Calculated properties

1. a-B64N29H7 (3.092 g/cc): r²SCAN+rVV10 (remark: a learned potential made the glass) Young's modulus 597.505 GPa, mean number of nearest neighbours 4.698, bond length (mean) 1.635 Å, energy of formation -0.327 eV/atom, pressure P 26.043 GPa